Computed values

rhombohedral FeCuSb [No. 160], (11-20) face, 8.1 Å film; PBEsol; magnetic moment: 0.79 μB per atom
monoclinic TiZr<sub>2</sub>N<sub>2</sub> [No. 12]; r2SCAN; reflectance at 589 nm: 51.78 %; refractive index at 589 nm: 2.888; extinction coefficient at 589 nm: 2.973; refractive index at 193 nm: 2.127; extinction coefficient at 193 nm: 1.671